Sn3NbGa2N2 (space group P3m1, #156)
functional: DFT-r2SCAN
mass per unit volume: 6.609 g cm⁻³
average distance from each atom to its closest neighbor: 2.538 Å
unit cell dimension a: 3.241 Å
unit-cell edge length c: 17.03 Å
mean distance between the tin site and the 3 closest atoms: 2.721 Å

Sc2BiSbSe2 (space group P4mm, #99)
functional: DFT-r2SCAN
mass per unit volume: 6.390 g cm⁻³
average distance from each atom to its closest neighbor: 2.816 Å
average distance from Sb to its 5 nearest neighbors: 3.032 Å
average distance from Bi to its 5 nearest neighbors: 3.059 Å

SrMgZn3 (space group I-4m2, #119)
functional: DFT-r2SCAN
mass per unit volume: 4.696 g cm⁻³
average distance from each atom to its closest neighbor: 2.776 Å
unit cell dimension a: 4.311 Å
unit-cell edge length c: 11.72 Å
average distance from the Zn site to its first coordination shell: 2.691 Å

Be2MgCdSe4 (space group I-4, #82)
functional: DFT-HSE06
mass per unit volume: 4.508 g cm⁻³
average distance from each atom to its closest neighbor: 2.339 Å
unit cell dimension a: 5.683 Å
unit-cell edge length c: 10.74 Å
mean distance between the magnesium site and the 4 closest atoms: 2.574 Å

ScGeS (space group P4/nmm)
functional: DFT-r2SCAN
mass per unit volume: 4.558 g cm⁻³
average distance from each atom to its closest neighbor: 2.609 Å
unit cell dimension a: 3.609 Å
unit-cell edge length c: 8.373 Å
mean distance between the scandium site and the 9 closest atoms: 2.843 Å

RbNa2AgO2 (space group Pnnm, #58)
functional: DFT-HSE06
mass per unit volume: 3.910 g cm⁻³
average distance from each atom to its closest neighbor: 2.265 Å
unit cell dimension a: 5.637 Å
lattice constant b: 10.24 Å
unit-cell edge length c: 3.991 Å
mean distance between the silver site and the 2 closest atoms: 2.022 Å

Y2AsTe (space group R3m, #160)
functional: DFT-r2SCAN
mass per unit volume: 5.814 g cm⁻³
average distance from each atom to its closest neighbor: 2.930 Å
unit cell dimension a: 4.145 Å
unit-cell edge length c: 21.91 Å
mean distance between the yttrium site and the 6 closest atoms: 3.017 Å

Cr2CuRuNi2Ga2 (space group C222, #21)
functional: DFT-PBEsol
remark: not the ground state
mass per unit volume: 8.953 g cm⁻³
average distance from each atom to its closest neighbor: 2.507 Å
unit cell dimension a: 5.332 Å
lattice constant b: 6.822 Å
unit-cell edge length c: 5.359 Å
mean distance between the chromium site and the 12 closest atoms: 2.589 Å